DFT results

TiSi2-type titanium digermanide, (100) surface plane, 3.7 Å slab / PBE+rVV10L (remark: doubtful: it includes the strain energy of another functional's geometry) / surface formation energy 1.62 J/m²
rock-salt InAs (Fm-3m), (001) surface, 16.9 Å film / PET-MAD-S 1.6 (machine-learned potential) / surface formation energy 0.39 J/m²; vs measured: InAs (F-43m): surface energy 0.43 J/m² (single crystal, (110) face, indentation)
TaNbW2Mo2 (Amm2), (010) surface, 6.8 Å film / GGA-PBEsol / surface formation energy 3.18 J/m²
δ′-niobium mononitride (No. 194), (10-10) surface plane, 10.3 Å slab / optB88-vdW (remark: doubtful: it includes the strain energy of another functional's geometry) / surface formation energy 2.57 J/m²
HgPt3 (No. 221), (111) surface plane, 4.6 Å slab / r2SCAN+rVV10 (remark: doubtful: it includes the strain energy of another functional's geometry) / surface formation energy 1.52 J/m²
SiC (silicon carbide) (No. 166), (11-20) surface plane, 4.6 Å slab / rev-vdW-DF2 (remark: doubtful: it includes the strain energy of another functional's geometry) / surface formation energy 2.59 J/m²; vs measured: SiC (hexagonal, P63mc): mean surface energy 3 J/m²
Ge3Sn4 (No. 12), (001) surface plane, 12.1 Å slab / GGA-PBEsol / surface formation energy 0.41 J/m²
Fe2NiRu (No. 123), (110) surface plane, 4.2 Å slab / GGA-PBEsol (remark: doubtful: the cells may differ in a second way, such as a distortion that only some of them made, so their differences needn't come from the stated change) / surface formation energy 2.39 J/m²
PtCuSn2 (P-3m1), (10-10) surface, 14.1 Å film / RPBE (remark: doubtful: it includes the strain energy of another functional's geometry) / surface formation energy 0.73 J/m²
LiCaAlF6 (lithium calcium hexafluoroaluminate) (No. 149), (11-20) surface plane, 10.0 Å slab / PBE+D3 (remark: doubtful: it includes the strain energy of another functional's geometry) / surface formation energy 0.91 J/m²
CaHfIrZn (No. 216), (110) surface plane, 9.4 Å slab / PET-OMat-S (machine-learned potential) / surface formation energy 0.55 J/m²
ScGaN2 (R-3m), (10-10) surface, 3.6 Å film / PET-OMat-S (machine-learned potential) / surface formation energy 1.50 J/m²
NiRu (No. 166), (10-10) surface plane, 4.5 Å slab / MACE-MPA-0 (machine-learned potential) / surface formation energy 2.24 J/m²
GaMgO4Sc (No. 160), (11-20) surface plane, 8.2 Å slab / SevenNet-0 (machine-learned potential) (remark: doubtful: the cells may differ in a second way, such as a distortion that only some of them made, so their differences needn't come from the stated change) / surface formation energy 1.13 J/m²
rhombohedral germanium monotelluride, (11-20) surface plane, 12.5 Å slab / RPBE (remark: doubtful: it includes the strain energy of another functional's geometry) / surface formation energy 0.06 J/m²
phi-AgIn2, (101) surface plane, 10.8 Å slab / revPBE (remark: doubtful: it includes the strain energy of another functional's geometry) / surface formation energy 0.32 J/m²
ordered Mg0.5Zn0.5O (No. 156), (11-20) surface plane, 9.9 Å slab / r2SCAN+rVV10 (remark: doubtful: it includes the strain energy of another functional's geometry) / surface formation energy 1.46 J/m²
tetragonal cesium superoxide, (001) surface plane, 17.9 Å slab / GGA-PBE / surface formation energy 0.12 J/m²
ordered NiGe0.5Si0.5 (No. 4), (100) surface plane, 13.6 Å slab / GGA-PBE (remark: doubtful: it includes the strain energy of another functional's geometry) / surface formation energy 0.33 J/m²
Si8TaW3 (No. 65), (010) surface plane, 3.9 Å slab / GGA-PBE (remark: doubtful: it includes the strain energy of another functional's geometry) / surface formation energy 2.31 J/m²
Hf2N5NbTi2 (No. 44), (010) surface plane, 8.8 Å slab / GGA-PBE (remark: doubtful: it includes the strain energy of another functional's geometry) / surface formation energy 1.32 J/m²
Lu2Si3N4O3 (P-421m), (100) surface, 3.8 Å film / GGA-PBE / surface formation energy 1.66 J/m²
ordered Mg0.25Zn0.75O (No. 44), (100) surface plane, 3.5 Å slab / SevenNet-0 (machine-learned potential) / surface formation energy 0.95 J/m²
CaB6 (calcium hexaboride) (No. 221), (110) surface plane, 14.7 Å slab / r²SCAN / surface formation energy 3.14 J/m²
CoNiSi4 (No. 166), (11-20) surface plane, 7.5 Å slab / GGA-PBEsol / surface formation energy 1.76 J/m²
MoCoSi (Pnma), (100) surface, 12.1 Å film / GGA-PBE / surface formation energy 3.07 J/m²
ZrOSe (P213), (001) surface, 8.7 Å film / SevenNet-0 (machine-learned potential) / surface formation energy 0.91 J/m²
fcc copper, (110) surface plane, 6.3 Å slab / PET-OMat-S (machine-learned potential) / surface formation energy 1.71 J/m²; vs measured: Cu (Fm-3m): mean surface energy 1.65 J/m² (solid-vapour)
ordered Cd0.2Zn0.8S0.8Te0.2 (No. 160), (11-20) surface plane, 6.0 Å slab / GGA-PBE / surface formation energy 0.28 J/m²
C2Si (No. 156), (11-20) surface plane, 8.8 Å slab / PW91 (remark: doubtful: it includes the strain energy of another functional's geometry) / surface formation energy 2.04 J/m²
NiAl3 (Pnma), (010) surface, 3.7 Å film / r²SCAN (remark: doubtful: it includes the strain energy of another functional's geometry) / surface formation energy 1.84 J/m²
B1 germanium carbide, (001) surface plane, 10.8 Å slab / r2SCAN+D3(BJ) (remark: doubtful: it includes the strain energy of another functional's geometry) / surface formation energy 1.10 J/m²